First-principles data

AlH(CH3) adsorbed on Al-terminated γ-TiAl(110) precovered with 17.5 Al per nm², 1.37 nm² cell | r2SCAN+rVV10//rev-vdW-DF2 (remark: the same calculation in rev-vdW-DF2 missed its lab check on clean surfaces; the slab's lower magnetic state isn't used) | formation energy from bulk Al and gaseous CH₄ 0.15 eV | adsorption energy penalty vs. the clean surface (positive = weaker binding) 0.52 eV
interstitial Cl near the interface of amorphous SiO2 on amorphous InGaZnO4, 0.1 Å into the amorphous InGaZnO4 from interface 2, bonded to 1 O at charge +1, bonded to 1 In + 1 Si at charge -1, Fermi level at the VBM of amorphous InGaZnO4, against Cl2 molecules | HISS (remark: one site in one model; not checked against measurements) | formation energy of the +1 charge state -0.75 eV | formation energy of the 0 charge state 1.73 eV | formation energy of the -1 charge state 3.06 eV
SiF₂I on a tetragonal MoSi₂(110) surface terminated by both Mo and Si atoms | rev-vdW-DF2 (remark: this method missed its lab check) | E_f (vs. HF(g), SiH₄(g), HI(g), H₂(g)) -5.14 eV
CH₃CC adsorbed on Si-terminated MnP-type RhSi(011) (axes b < a < c) precovered with 15.2 Si per nm², slab area 1.58 × 10⁻¹⁴ cm² per cell | r2SCAN+rVV10//rev-vdW-DF2 (remark: the same calculation in rev-vdW-DF2 missed its lab check on clean surfaces) | formation energy (reference species: CH₄(g), H₂(g)) 3.71 eV | adsorption energy penalty vs. the clean surface (positive = weaker binding) -0.25 eV
HCO adsorbed on the Ru(101̄5) surface precovered with 8.9 × 10^14 O atoms/cm², slab area 1.35 × 10⁻¹⁴ cm² per cell | RPBE//rev-vdW-DF2 (remark: the same calculation in rev-vdW-DF2 missed its lab check on clean surfaces; the layer rearranges into a higher form than its reference, and a lower one may exist; the search may have missed a lower arrangement of the layer) | formation energy E_f with respect to gaseous CH₄, H₂O and H₂ 2.10 eV | adsorption energy penalty vs. the clean surface (positive = weaker binding) 0.58 eV
cyclo[CH₂CH₂CH₂CH₂CH]/NiAl(100) adsorption system (Al-terminated surface) | rev-vdW-DF2 (remark: this method missed its lab check) | formation energy (reference species: CH₄(g), H₂(g)) 2.96 eV
ring adsorbate cyclo[CH₂CH₂CH₂CH₂CH] on η2-CuAl(001) (Al/Cu-terminated, b < c < a) | rev-vdW-DF2 (remark: this method missed its lab check) | formation energy (reference species: CH₄(g), H₂(g)) 3.15 eV
interstitial H near the interface of SiO2 on 4H-SiC(1-100), 1.8 Å into the amorphous SiO2 from interface 2, bonded to 1 O at charge +1, bonded to 1 C at charge -1, Fermi level at the VBM of 4H-SiC, against H2 molecules | HISS (remark: one site in one model; the H stays a proton, with its electrons on the stack's own atoms; not checked against measurements) | formation energy of the 0 charge state -0.16 eV
Ni(CH₃)Cl(ads) on Ni(111) | optB88-vdW//rev-vdW-DF2 (remark: the same calculation in rev-vdW-DF2 missed its lab check) | formation energy w.r.t. Ni(s) + CH₄(g) + HCl(g) + H₂(g) -0.18 eV
CH3O adsorbed on Rh(100) | r2SCAN+rVV10//rev-vdW-DF2 (remark: the same calculation in rev-vdW-DF2 missed its lab check) | formation energy E_f with respect to gaseous CH₄, H₂O and H₂ 0.60 eV
O vacancy near the amorphous Al₂O₃/amorphous SiO₂ interface, 3.2 Å into a-Al₂O₃ from interface 2, 3 Al neighbors, E_F = E_VBM(a-Al₂O₃), O₂ molecule reference | r²SCAN (remark: one site in one model; not converged with the cell's size; not checked against measurements) | formation energy of the +1 charge state 4.10 eV
CH₂ on the (110) surface of molybdenum precovered with 12.5 CO species per nm², slab area 1.12 × 10⁻¹⁴ cm² per cell | r2SCAN+rVV10//rev-vdW-DF2 (remark: the same calculation in rev-vdW-DF2 missed its lab check on clean surfaces) | formation energy (reference species: CH₄(g), H₂(g)) 0.73 eV | adsorption energy penalty vs. the clean surface (positive = weaker binding) 0.54 eV
O vacancy near the amorphous La₂O₃/amorphous SiO₂ interface, 2.2 Å into a-La₂O₃ from interface 2, 4 La neighbors, E_F = E_VBM(a-La₂O₃), O₂ molecule reference | r²SCAN (remark: one site in one model; a nearby site is lower; a lower state of another sort isn't counted; not checked against measurements) | formation energy of the +1 charge state 3.35 eV
RuH(PF3)4 adsorbed on Al/Ru-terminated RuAl(110) | optB88-vdW//rev-vdW-DF2 (remark: the same calculation in rev-vdW-DF2 missed its lab check) | formation energy w.r.t. Ru(s) + HF(g) + PH₃(g) + H₂(g) -10.87 eV
SiHI₂ adsorbed on the CH₃CH(CH₃)O-precovered, Si-terminated C54-TiSi₂(111) surface (4.4 CH₃CH(CH₃)O/nm²), slab area 1.36 × 10⁻¹⁴ cm² per cell | r2SCAN+rVV10//rev-vdW-DF2 (remark: the same calculation in rev-vdW-DF2 missed its lab check on clean surfaces; the surface itself rearranges; the layer rearranges into a higher form than its reference, and a lower one may exist; the layer has a lower arrangement that the search missed; the search may have missed a lower arrangement of the layer) | formation energy E_f with respect to gaseous HI, SiH₄ and H₂ -0.72 eV | adsorption energy penalty vs. the clean surface (positive = weaker binding) 1.74 eV
Ti(CH₃NCH₂)(N(CH₃)₂) on the Si/Ti-terminated Ti₅Si₃(0001) surface | r2SCAN+rVV10//rev-vdW-DF2 (remark: the same calculation in rev-vdW-DF2 missed its lab check; run without spin, with rev-vdW-DF2's change with spin added; the program warned about an electronic state) | formation energy w.r.t. Ti(s) + CH₄(g) + NH₃(g) + H₂(g) 0.44 eV